First-principles data

Ru(0001) with adsorbed SiH2CH3; r²SCAN+rVV10//rev-vdW-DF2 (remark: the same calculation in rev-vdW-DF2 missed its lab check; a bond is so stretched that an adsorbate may be little more than its pieces); formation energy E_f with respect to gaseous CH4, SiH4 and H2 -2.90 eV
C6H6-precovered Mo(110) (1.1 C6H6 per nm²) with adsorbed NH2, slab area 1.75 × 10⁻¹⁴ cm² per cell; r²SCAN+rVV10//rev-vdW-DF2 (remark: the same calculation in rev-vdW-DF2 missed its lab check on clean surfaces); E_f (vs. NH3(g), H2(g)) -1.23 eV
interstitial chlorine in amorphous InGaZnO4 quenched at 270 K/ps, at a site where it rests at charge -1 as a chloride ion, with Cl bonded to Zn at 2.47 Å, Zn at 2.52 Å, Ga at 2.53 Å, Fermi level at the conduction band minimum, against ½Cl2; HISS (remark: a learned potential made the glass; not checked against measurements; one site in one model); defect formation energy E^f[X^q] for q = -1 -1.05 eV